Computed values

We ran hybrid DFT (HSE06) on Ge4La2NiPt (Amm2, No. 38) (1 + 1 superlattice) and found that its density of states within about 0.4 eV of the Fermi level is 0.324 states/eV per atom. When Fe3CoAl2In2 (P4mm) (2 + 2 superlattice) is calculated with DFT (PBEsol), the density of states within about 0.4 eV of the Fermi level is 1.008 states/eV per atom, the spin polarisation near the Fermi level is -51.22 % and the largest spin moment on one atom is 2.277 μB. We ran DFT (PBEsol) on GeNSr (P4/nmm, No. 129) and found that its density of states within about 0.4 eV of the Fermi level is 0.191 states/eV per atom, its shear modulus (Hill average) is 34.91 GPa, its Young's modulus (Hill average) is 90.21 GPa, its elastic constant C11 is 99.62 GPa, its elastic constant C12 is 59.07 GPa and its elastic constant C13 is 28.08 GPa. We ran revTPSS on AlLaMgY (P4mm, No. 99) and found that its density of states within about 0.4 eV of the Fermi level is 0.781 states/eV per atom. We ran WC on TiW (Pm-3m) and found that its density of states within about 0.4 eV of the Fermi level is 1.487 states/eV per atom. We ran r²SCAN+rVV10 on Ga2NiRuSc2 (Pmma, No. 51) (1 + 1 superlattice) and found that its density of states within about 0.4 eV of the Fermi level is 0.722 states/eV per atom. We ran DFT (PBEsol) on CePt4 (I4/mmm) and found that its density of states within about 0.4 eV of the Fermi level is 1.570 states/eV per atom, its shear modulus (Hill average) is 30.21 GPa, its Young's modulus (Hill average) is 86.12 GPa, its elastic constant C11 is 232.9 GPa, its elastic constant C12 is 196.5 GPa and its elastic constant C13 is 161.2 GPa. When Sr2HgSn (P4/mmm) is calculated with DFT (r2SCAN), the density of states within about 0.4 eV of the Fermi level is 0.416 states/eV per atom. When Co2Os3Ru3Sc4 (R-3m, No. 166) (1 + 1 superlattice) is calculated with LDA (VWN), the density of states within about 0.4 eV of the Fermi level is 1.062 states/eV per atom, the spin polarisation near the Fermi level is -10.12 % and the largest spin moment on one atom is 0.386 μB. When Gd3InO (Pm-3m) is calculated with DFT (PBEsol), the density of states within about 0.4 eV of the Fermi level is 1.681 states/eV per atom, the spin polarisation near the Fermi level is -65.88 % and the largest spin moment on one atom is 6.792 μB. We ran DFT (LDA) on InSiSr2 (Amm2, No. 38) and found that its density of states within about 0.4 eV of the Fermi level is 0.470 states/eV per atom. We ran SG4 on TaCoIr (Pmmm) (1 + 1 superlattice) and found that its density of states within about 0.4 eV of the Fermi level is 0.622 states/eV per atom. When ordered Ba0.5Sr0.5Ir (Pmc21, No. 26) is calculated with DFT (PBEsol), the density of states within about 0.4 eV of the Fermi level is 0.555 states/eV per atom. When Cu3Pt (I4/mmm, No. 139) is calculated with LAK, the density of states within about 0.4 eV of the Fermi level is 0.292 states/eV per atom. When AuSbSn4 (R-3m, No. 166) is calculated with DFT (PBEsol), the density of states within about 0.4 eV of the Fermi level is 0.450 states/eV per atom. When gamma′-AlPt3 is calculated with r²SCAN+rVV10, the density of states within about 0.4 eV of the Fermi level is 0.566 states/eV per atom. We ran DFT (PBEsol) on Fe6AlGa (Pmmn) (2 + 2 superlattice) and found that its density of states within about 0.4 eV of the Fermi level is 1.015 states/eV per atom, its spin polarisation near the Fermi level is -21.14 % and its largest spin moment on one atom is 2.390 μB. When ordered Ta0.25Nb0.75Ni (I4mm, No. 107) is calculated with HISS, the density of states within about 0.4 eV of the Fermi level is 0.422 states/eV per atom. When MnNiSe2 (P-4m2) is calculated with optPBE-vdW, the density of states within about 0.4 eV of the Fermi level is 0.838 states/eV per atom. We ran OFR2 on C3Ti2W2 (C2/m, No. 12) and found that its density of states within about 0.4 eV of the Fermi level is 0.347 states/eV per atom. We ran DFT (LDA) on S2SeSnTeZr (Pm, No. 6) (2 + 2 superlattice) and found that its density of states within about 0.4 eV of the Fermi level is 0.263 states/eV per atom. We ran v2-sregTM on Al2IrPt (P-3m1, No. 164) (3 + 3 superlattice) and found that its density of states within about 0.4 eV of the Fermi level is 0.309 states/eV per atom. When MoPt (Pmma, No. 51) is calculated with DFT (r2SCAN), the density of states within about 0.4 eV of the Fermi level is 0.626 states/eV per atom. We ran DFT (r2SCAN) on FeRuTa6 (C2/m, No. 12) (2 + 2 superlattice) and found that its density of states within about 0.4 eV of the Fermi level is 0.638 states/eV per atom. We ran hybrid DFT (HSE06) on La2MgN2 (I4/mmm, No. 139) and found that its density of states within about 0.4 eV of the Fermi level is 0.268 states/eV per atom. We ran DFT (LDA) on Ir3Sn (Pm-3m) and found that its density of states within about 0.4 eV of the Fermi level is 1.041 states/eV per atom. We ran DFT (r2SCAN) on Au4CuTi (C2/m, No. 12) (2 + 2 superlattice) and found that its density of states within about 0.4 eV of the Fermi level is 0.518 states/eV per atom. We ran r²SCAN+SOC on MoWB (P4/nbm) (2 + 2 superlattice) and found that its density of states within about 0.4 eV of the Fermi level is 0.539 states/eV per atom. We ran DFT (r2SCAN) on Al4AsAu3BaSr (Pmm2, No. 25) (1 + 1 superlattice) and found that its density of states within about 0.4 eV of the Fermi level is 0.444 states/eV per atom. When LaRhPdBiAs (P4/nmm) is calculated with DFT (PBEsol), the density of states within about 0.4 eV of the Fermi level is 0.445 states/eV per atom. We ran DFT (r2SCAN) on AgCsF5K (Pmmm, No. 47) (3 + 3 superlattice) and found that its density of states within about 0.4 eV of the Fermi level is 0.443 states/eV per atom. We ran DFT (LDA) on ordered Hf1.5Ti1.5Au (Pmmm, No. 47) (1 + 1 superlattice) and found that its density of states within about 0.4 eV of the Fermi level is 0.962 states/eV per atom.